Simulation summary

CaO6Os2 (0001) surface in #162 by DFT-r2SCAN → ionization energy 5.80 eV
Ba2FGeO4Rb (101) surface in #140 by DFT-r2SCAN → ionization energy 4.92 eV
CeO4Sr2 (100) surface in #62 by DFT-r2SCAN → ionization energy 4.25 eV
As2Cd (100) surface in #33 by DFT-r2SCAN → ionization energy 4.76 eV
IrPS (100) surface in #198 by r2SCAN+rVV10 → ionization energy 5.28 eV
Cr2Ge2Ni2O9 (01-12) surface in #165 by DFT-r2SCAN → ionization energy 5.56 eV
O8PbSn3 (201) surface in #10 by r2SCAN+rVV10 → ionization energy 7.53 eV
rippite (KNbO7Si2), (100) facet by DFT-r2SCAN → ionization energy 4.93 eV
As8Cd3HgMg4Zn4 (112) surface in #15 by DFT-r2SCAN → ionization energy 4.34 eV
Ca2MgTe3 (01-12) surface in #164 by r2SCAN+rVV10 → ionization energy 4.92 eV
CSY2 (10-14) surface in #194 by DFT-r2SCAN → ionization energy 2.60 eV
B2LaLuO6 (210) surface in #11 by DFT-r2SCAN → ionization energy 6.20 eV
O5SrTi2 (010) surface in #65 by DFT-r2SCAN → ionization energy 5.53 eV
1T-PdS2 (0001) surface by DFT-r2SCAN → ionization energy 6.13 eV
LaOPZn (102) surface in #129 by r2SCAN+rVV10 → ionization energy 3.92 eV
GaTe (0001) surface in #164 by r2SCAN+rVV10 → ionization energy 5.07 eV; vs measured: GaTe (C2/m): ionisation energy 4.95 eV